Simulation summary

Task: estimate the transition-state theory on optB88-vdW//r²SCAN+rVV10 result for MoCl5 adsorbed on a full inhibitor layer of 1,2,4-triazole (bound by triazole + OH* → C2H2N3* + H2O; 3.4 per nm²) on non-crystalline SiO₂ with 4.1 surface OH groups per square nanometer (simulation cell cross-section 1.45 nm²) (remark: not checked against measurements; one patch of a glass that a learned potential made; the slab has a lower form; with estimated vibrations).
Answer: Arrhenius activation energy of molecular desorption at 400 °C 1.49 eV, log10 of the molecular desorption rate constant in s⁻¹ at 250 °C 4.2, log10 of the molecular desorption rate constant in s⁻¹ at 400 °C 7.4 and log10 of the molecular desorption rate constant in s⁻¹ at 550 °C 9.5